Computed values

1. a-InGaZnO4 at a low density of 5.53 g/cm³, In atom (bonded to 6 O; 3.51 Å from the defect) at an O vacancy holding one H (charge -1; as H on metal; the missing O was bonded to 2 In and 1 Zn; nearest metals In at 2.0 Å, In at 2.1 Å, Zn at 2.7 Å, Zn at 3.5 Å and In at 3.6 Å): r2SCAN (remark: not checked against measurements; a learned potential made the glass; it may ionize in a larger cell; metals trap two of the electrons, and in HSE06 such forms are almost never as stable as charge +1; without the cell's charged background, about 0.2 eV higher per unit of positive charge; with the core hole its sign may differ) initial-state indium 1s core-electron binding energy minus its mean value in the film without defects 0.46 eV, In 1s BE shift (initial state only, same atom, defective minus pristine) 0.11 eV